formula & theory & result \\
\hline
TiN/HfO$_2$ (2.1 nm)/SiO$_2$ (0.5 nm) gate stack with 3 N in the oxygen plane, 4 Hf in the contact plane and 2 vacancies in the second plane & VASP (PBE) & transistor threshold voltage V$_{TH}$ -0.179 V; log₁₀ of the gate current density J$_g$ -1.97 A/cm²; channel sheet carrier density 16.2 10¹²/cm²; effective work function φ$_{eff}$ 4.02 eV \\
HfN-gated stack (high-k: 2.1 nm HfO$_2$, IL: 0.5 nm SiO$_2$) with 3 N in the O plane & our DFT code (LDA) & transistor threshold voltage V$_{TH}$ -0.433 V; log₁₀ of the gate current density J$_g$ -0.876 A/cm²; channel sheet carrier density 21.2 10¹²/cm²; effective work function φ$_{eff}$ 3.77 eV; work of separation 8.94 J/m2 \\
TiC metal gate on 2.9 nm of HfO$_2$ over a 0.4 nm SiO$_2$ interfacial layer (3 N introduced into the oxygen plane, 4 Ga into the contact plane, 3 B into the second plane) & drift-diffusion with the PBEsol/HSE06 barrier & transistor threshold voltage V$_{TH}$ 0.406 V; channel sheet carrier density 4.57 10¹²/cm² \\
TaC/1.4 nm HfO$_2$/0.5 nm SiO$_2$ gate stack with 3 N in the O layer and 3 Ru in the contact atomic layer & our DFT code (PBE) & transistor threshold voltage V$_{TH}$ 0.293 V; log₁₀ of the gate current density J$_g$ -0.803 A/cm²; effective work function φ$_{eff}$ 4.48 eV; work of separation 5.46 J/m2 \\
NbN/HfO$_2$/SiO$_2$ stack (t_HfO$_2$ = 2.5 nm, t_SiO$_2$ = 0.4 nm) with 3 cap-plane Sc and 2 oxygen-plane N atoms & drift-diffusion with the PBEsol/HSE06 barrier & transistor threshold voltage V$_{TH}$ 0.593 V; channel sheet carrier density 1.77 10¹²/cm² \\
MoC/1.8 nm HfO$_2$/0.7 nm SiO$_2$ gate stack (cap plane: 1 Zr, O-plane vacancies: 3, contact-plane vacancies: 4) & our DFT code (PBE) & transistor threshold voltage V$_{TH}$ 0.243 V; log₁₀ of the gate current density J$_g$ -3.64 A/cm²; channel sheet carrier density 6.95 10¹²/cm²; effective work function φ$_{eff}$ 4.45 eV; work of separation 7.19 J/m2 \\